Calculated properties

We ran AM05 on MoCu2 (C2/c) and found that its density of states within about 0.2 eV of the Fermi level is 0.677 states/eV per atom.

When InGaBSb3 (Imm2) is calculated with optB88-vdW, the density of states within about 0.2 eV of the Fermi level is 0.070 states/eV per atom.

When Ti6In2N (P-3m1) is calculated with DFT (PBEsol), the density of states within about 0.2 eV of the Fermi level is 1.213 states/eV per atom.

When Zr2Si2TeSe (P4mm) (+2% biaxial strain in (110), no Poisson relaxation) is calculated with LAK, the density of states within about 0.2 eV of the Fermi level is 0.151 states/eV per atom.

When Y3SiC (Pm-3m) is calculated with OFR2, the density of states within about 0.2 eV of the Fermi level is 0.425 states/eV per atom.

When CdBi2SiN4 (I-42m) (pressurized to 10 GPa) is calculated with MS0, the density of states within about 0.2 eV of the Fermi level is 0.087 states/eV per atom.

When ScCuNiSn (F-43m) is calculated with DFT (PBEsol), the density of states within about 0.2 eV of the Fermi level is 0.416 states/eV per atom, the mean Fermi velocity is 4.390 10⁵ m/s, the shear modulus (Hill average) is 49.00 GPa, the Young's modulus (Hill average) is 130.5 GPa, the elastic constant C11 is 162.2 GPa and the elastic constant C12 is 113.3 GPa.

When Ti2PdAg (Fm-3m) (with the lattice vectors of Sc2PdAg) is calculated with vdW-DF2, the density of states within about 0.2 eV of the Fermi level is 1.417 states/eV per atom, the mean Fermi velocity is 2.318 10⁵ m/s, the spin polarisation near the Fermi level is 29.20 % and the largest spin moment on one atom is 0.837 μB.

We ran MGGAC on FrAgF5 (C2/m) ((010) in-plane biaxial strain of -1%) and found that its density of states within about 0.2 eV of the Fermi level is 0.078 states/eV per atom.

We ran r2SCAN meta-GGA on Co2NiAl3 (C2/m) ((001) in-plane biaxial strain of -3%) and found that its density of states within about 0.2 eV of the Fermi level is 0.384 states/eV per atom, its energy relative to the unstrained cell is 19.62 meV/atom and its mean in-plane stress, positive in tension is -9.184 GPa.

We ran AM05 on CrZnSn2O6 (R3) and found that its density of states within about 0.2 eV of the Fermi level is 0.251 states/eV per atom, its spin polarisation near the Fermi level is 21.30 % and its largest spin moment on one atom is 2.990 μB.

We ran PBEsol+U on Sr2MnO3 (Immm) and found that its density of states within about 0.2 eV of the Fermi level is 0.107 states/eV per atom, its spin polarisation near the Fermi level is -13.82 % and its largest spin moment on one atom is 3.741 μB.